[HSE06] 4H-SiC, S-H pair (S_C–H_i), quasi-cubic C site, spin moment 0 μB in charge state +3 and 1 μB in charge state +2 (remark: a lower electronic state was found; it has rearranged away from the named sites; one charge is never the lowest (negative U); the pair isn't bound at some charges; such values missed their lab check): Franck–Condon shift dFC in charge state +3, from the geometry of charge state +2 = 2.63 eV
[r²SCAN] diamond cubic Si in Fd-3m, Sn-C pair (Sn_Si–C_i), spin state with total moment 1 μB for defect charge +1 and 0 μB for defect charge 0 (remark: such values missed their lab check): Franck–Condon shift dFC in charge state +1, from the geometry of charge state 0 = 0.08 eV, electron–phonon coupling strength (Huang–Rhys factor) in charge state +1, from the geometry of charge state 0 = 2.9, effective mode energy in charge state +1, one-dimensional +1/0 configuration coordinate = 28 meV, Franck–Condon shift dFC in charge state 0, from the geometry of charge state +1 = 0.09 eV, electron–phonon coupling strength (Huang–Rhys factor) in charge state 0, from the geometry of charge state +1 = 3.0, effective mode energy in charge state 0, one-dimensional +1/0 configuration coordinate = 29 meV
[HSE06] β-Ga2O3 in C2/m, Ta on Ga's site, on the Ga site with 6 O neighbours at a mean 2.00 Å, net spin 0 μB at charge +2 and 1 μB at charge +1 (remark: such values missed their lab check): Franck–Condon shift dFC in charge state +2, from the geometry of charge state +1 = 1.07 eV, electron–phonon coupling strength (Huang–Rhys factor) in charge state +2, from the geometry of charge state +1 = 21, effective mode energy in charge state +2, one-dimensional +2/+1 configuration coordinate = 45 meV, effective mode energy in charge state +1, one-dimensional +2/+1 configuration coordinate = 44 meV
[HSE06] zinc blende Si0.5Ge0.5, vacancy-vacancy pair (Va_Ge–Va_Ge), chemically ordered alloy, total spin moment of 1 μ_B in the -1 charge state and 0 μ_B in the -2 charge state (remark: the same atoms are lower as another defect; such values missed their lab check): Franck–Condon shift dFC in charge state -1, from the geometry of charge state -2 = 0.12 eV, electron–phonon coupling strength (Huang–Rhys factor) in charge state -1, from the geometry of charge state -2 = 9.9, effective mode energy in charge state -1, one-dimensional -1/-2 configuration coordinate = 12 meV, Franck–Condon shift dFC in charge state -2, from the geometry of charge state -1 = 0.25 eV, electron–phonon coupling strength (Huang–Rhys factor) in charge state -2, from the geometry of charge state -1 = 16, effective mode energy in charge state -2, one-dimensional -1/-2 configuration coordinate = 15 meV
[HSE06] hexagonal BN, Al substitutional on B (Al_B), spin state with total moment 0 μB for defect charge 0 and 1 μB for defect charge -1 (remark: one charge is never the lowest (negative U); such values missed their lab check): Franck–Condon shift dFC in charge state 0, from the geometry of charge state -1 = 1.92 eV
[HSE06] low quartz (SiO2), S-Li pair (S_O–Li_i), spin state with total moment 1 μB for defect charge 0 and 0 μB for defect charge -1 (remark: one charge is never the lowest (negative U); such values missed their lab check): Franck–Condon shift dFC in charge state 0, from the geometry of charge state -1 = 2.13 eV, electron–phonon coupling strength (Huang–Rhys factor) in charge state 0, from the geometry of charge state -1 = 81, effective mode energy in charge state 0, one-dimensional 0/-1 configuration coordinate = 23 meV, Franck–Condon shift dFC in charge state -1, from the geometry of charge state 0 = 1.87 eV, electron–phonon coupling strength (Huang–Rhys factor) in charge state -1, from the geometry of charge state 0 = 63, effective mode energy in charge state -1, one-dimensional 0/-1 configuration coordinate = 25 meV
[HSE06] monoclinic HfO2 in P21/c, vacancy-H pair (Va_Hf–H_i), spin state with total moment 1 μB for defect charge -2 and 0 μB for defect charge -3 (remark: one charge is never the lowest (negative U); such values missed their lab check): Franck–Condon shift dFC in charge state -2, from the geometry of charge state -3 = 1.19 eV, Franck–Condon shift dFC in charge state -3, from the geometry of charge state -2 = 1.72 eV
[r²SCAN] wurtzite GaN in P63mc, Ca-P pair (Ca_Ga–P_N), M_tot = 0 μ_B at q = +1, M_tot = 1 μ_B at q = 0, metastable state at q = 0 (remark: from an extrapolated curve; such values missed their lab check): Franck–Condon shift dFC in charge state +1, from the geometry of charge state 0 = 1.74 eV, Franck–Condon shift dFC in charge state 0, from the geometry of charge state +1 = 2.29 eV
[HSE06] beta-Si3N4, Mg-H pair (Mg_Si–H_i), spin state with total moment 1 μB for defect charge -2 and 0 μB for defect charge -3 (remark: one charge is never the lowest (negative U); it has rearranged away from the named sites; the pair isn't bound at some charges; such values missed their lab check): Franck–Condon shift dFC in charge state -2, from the geometry of charge state -3 = 1.96 eV, Franck–Condon shift dFC in charge state -3, from the geometry of charge state -2 = 1.92 eV
[HISS] wurtzite AlN, Se substitutional on N (Se_N), spin state with total moment 0 μB for defect charge +1 and 1 μB for defect charge 0 (remark: from an extrapolated curve; such values missed their lab check): Franck–Condon shift dFC in charge state 0, from the geometry of charge state +1 = 1.31 eV, electron–phonon coupling strength (Huang–Rhys factor) in charge state 0, from the geometry of charge state +1 = 23
[DD-r2SCAN] B4 ZnO, Cu-vacancy pair (Cu_Zn–Va_O), spin state with total moment 1 μB for defect charge 0 and 0 μB for defect charge -1 (remark: one charge is never the lowest (negative U); such values missed their lab check): Franck–Condon shift dFC in charge state 0, from the geometry of charge state -1 = 1.09 eV, electron–phonon coupling strength (Huang–Rhys factor) in charge state 0, from the geometry of charge state -1 = 59, effective mode energy in charge state 0, one-dimensional 0/-1 configuration coordinate = 16 meV, Franck–Condon shift dFC in charge state -1, from the geometry of charge state 0 = 1.13 eV, electron–phonon coupling strength (Huang–Rhys factor) in charge state -1, from the geometry of charge state 0 = 45, effective mode energy in charge state -1, one-dimensional 0/-1 configuration coordinate = 22 meV
[HSE06] theta-Al2O3, vacant Al site (Va_Al), Al site, CN = 4 (O), d_avg = 1.77 Å, M = 3 μB (q = +2), 2 μB (q = +1) (remark: the same atoms are lower as another defect; the spin is unsure; from an extrapolated curve; such values missed their lab check): Franck–Condon shift dFC in charge state +2, from the geometry of charge state +1 = 1.32 eV, electron–phonon coupling strength (Huang–Rhys factor) in charge state +2, from the geometry of charge state +1 = 23
[HISS] hexagonal La2O3 in P-3m1, Ti on La's site, net spin 1 μB at charge +2 and 0 μB at charge +1 (remark: such values missed their lab check): Franck–Condon shift dFC in charge state +2, from the geometry of charge state +1 = 1.14 eV, electron–phonon coupling strength (Huang–Rhys factor) in charge state +2, from the geometry of charge state +1 = 40, effective mode energy in charge state +2, one-dimensional +2/+1 configuration coordinate = 24 meV, Franck–Condon shift dFC in charge state +1, from the geometry of charge state +2 = 1.23 eV, electron–phonon coupling strength (Huang–Rhys factor) in charge state +1, from the geometry of charge state +2 = 40, effective mode energy in charge state +1, one-dimensional +2/+1 configuration coordinate = 26 meV
[HSE06] rutile SnO2, Ca substitutional on Sn (Ca_Sn), spin state with total moment 3 μB for defect charge +1 and 2 μB for defect charge 0 (remark: the spin is unsure; from an extrapolated curve; such values missed their lab check): Franck–Condon shift dFC in charge state +1, from the geometry of charge state 0 = 1.01 eV, electron–phonon coupling strength (Huang–Rhys factor) in charge state +1, from the geometry of charge state 0 = 31
[HISS] HfZrO4 in Pc, vacancy of O next to a vacancy of O, on the O site with 2 Hf + 2 Zr neighbours at a mean 2.19 Å and the O site with 2 Hf + 2 Zr neighbours at a mean 2.19 Å, net spin 1 μB at charge +1 and 0 μB at charge 0, in a metastable form at charge +1 (remark: such values missed their lab check): Franck–Condon shift dFC in charge state +1, from the geometry of charge state 0 = 0.81 eV, electron–phonon coupling strength (Huang–Rhys factor) in charge state +1, from the geometry of charge state 0 = 25, effective mode energy in charge state +1, one-dimensional +1/0 configuration coordinate = 25 meV, Franck–Condon shift dFC in charge state 0, from the geometry of charge state +1 = 0.85 eV, electron–phonon coupling strength (Huang–Rhys factor) in charge state 0, from the geometry of charge state +1 = 25, effective mode energy in charge state 0, one-dimensional +1/0 configuration coordinate = 26 meV